First-principles data

| Compound | Space group | Case | Method | Remark | Result |
|---|---|---|---|---|---|
| LiMgMnIn₁₂Ga₂As₁₆ | Fmm2 | (111) surface | r2SCAN meta-GGA | on the MgIn2GaAs4 side of (111), with the saddle 0.06 eV below the gas | barrier to splitting gaseous H2O in r2SCAN 0.00 eV |
| Na₂PdPtCuAg | P1̄ | (100) surface | r2SCAN meta-GGA | on (100), with the saddle 0.17 eV below the gas | barrier to splitting gaseous H2O in r2SCAN 0.00 eV |
| Zr₈N₉ | P3̄m1 | (0001) surface | r2SCAN meta-GGA | on (0001), O next to Zr, H to N and Zr | barrier to splitting gaseous H2O in r2SCAN 0.06 eV; barrier to splitting adsorbed H2O in r2SCAN 0.50 eV; transition-state energy for splitting H2O in r2SCAN 0.06 eV |
| NaCa₂Ir₂O₇ | Cmc2₁ | (100) surface | r2SCAN meta-GGA | on (100), with the saddle 0.87 eV below the gas | barrier to splitting gaseous H2O in r2SCAN 0.00 eV |
| TlHf₂S₄ | P2₁/m | (101) surface | r2SCAN meta-GGA | on the S side of (101), with the saddle 0.16 eV below the gas | barrier to splitting gaseous H2O in r2SCAN 0.00 eV |
| NiCu₄₄Ge₅ | Pmm2 | (001) surface | r2SCAN meta-GGA | on the NiCu2Ge2 side of (001), next to Cu and Ni | barrier to splitting gaseous H2O in r2SCAN 0.03 eV; barrier to splitting adsorbed H2O in r2SCAN 0.71 eV; transition-state energy for splitting H2O in r2SCAN 0.03 eV; energy of H2O's fragments side by side in r2SCAN -1.22 eV |
| Ta₂WAu | Cmme | (001) surface | r2SCAN meta-GGA | on (001), next to Au | barrier to splitting gaseous H2O in r2SCAN 1.17 eV; barrier to splitting adsorbed H2O in r2SCAN 1.47 eV; transition-state energy for splitting H2O in r2SCAN 1.17 eV; energy of H2O's fragments side by side in r2SCAN 0.64 eV |
| Cu3Ga4Se8 | P1 | (110) surface | r2SCAN meta-GGA | on the Se side of (110), O next to Ga, H to Se | barrier to splitting gaseous H2O in r2SCAN 0.13 eV; barrier to splitting adsorbed H2O in r2SCAN 1.07 eV; transition-state energy for splitting H2O in r2SCAN 0.13 eV; energy of H2O's fragments side by side in r2SCAN -0.17 eV |
| Sn₆As₄OS | Cm | (001) surface | r2SCAN meta-GGA | on the As side of (001), with the saddle 0.10 eV below the gas | barrier to splitting gaseous H2O in r2SCAN 0.00 eV |
| NaCa₃Si₈ | R3̄m | (044̄5) surface | r2SCAN meta-GGA | on (04−45), with the saddle 0.69 eV below the gas | barrier to splitting gaseous H2O in r2SCAN 0.00 eV |
| CoNi₇ | Fm3̄m | (211) surface | r2SCAN meta-GGA | on the CoNi side of (211), with the saddle 0.23 eV below the gas | barrier to splitting gaseous H2O in r2SCAN 0.00 eV |
| Ba₃CaSn₂RuO₁₀ | P1̄ | (001) surface | r2SCAN meta-GGA | on (001), with the saddle 1.24 eV below the gas | barrier to splitting gaseous H2O in r2SCAN 0.00 eV |
| Ta₆Au₅C₄ | R3̄m | (0001) surface | r2SCAN meta-GGA | on (0001), next to Au | barrier to splitting gaseous H2O in r2SCAN 1.40 eV; barrier to splitting adsorbed H2O in r2SCAN 1.64 eV; transition-state energy for splitting H2O in r2SCAN 1.40 eV; energy of H2O's fragments side by side in r2SCAN 1.09 eV |
| Sc5Se6S2 | R-3m | (01-12) surface | r2SCAN meta-GGA | on the Sc3Se4 side of (01−12), with the saddle 0.10 eV below the gas | barrier to splitting gaseous H2O in r2SCAN 0.00 eV |
| LiMgMnIn12Al2As16 | Fmm2 | (010) surface | r2SCAN meta-GGA | on the LiMgMnIn2As4 side of (010), with the saddle 0.72 eV below the gas | barrier to splitting gaseous H2O in r2SCAN 0.00 eV |
| TiTa₂Bi | P4/nmm | (001) surface | r2SCAN meta-GGA | on (001), next to Bi | barrier to splitting gaseous H2O in r2SCAN 2.73 eV; barrier to splitting adsorbed H2O in r2SCAN 2.84 eV; transition-state energy for splitting H2O in r2SCAN 2.73 eV; energy of H2O's fragments side by side in r2SCAN 2.69 eV |